Calculated properties

| crystal | case | functional | remark | O 1s BE (vs. E<sub>vac</sub> of the adsorbate-free surface, one-point calibration to experiment) [eV] | O 1s chemical shift referenced to the substrate's own O 1s line [eV] |
|---|---|---|---|---|---|
| hydroxylated β-Ga<sub>2</sub>O<sub>3</sub>(010) surface with 5.8 terminal and 5.8 bridging OH groups per nm² | surface O atom (bonded to 2 Ga, and to Al of the adsorbate; 1.8 Å below the adsorbate-free surface's top heavy atom) beside the adsorbed product of the step O-H* + AlMe2(OiPr) → O-AlMe(OiPr)* + CH4, adsorption density 0.73 nm⁻² | PBEsol ΔSCF on r2SCAN+rVV10 geometries | its lab check passed, but had no case like this; the product may have lower forms | 535.72 | -0.05 |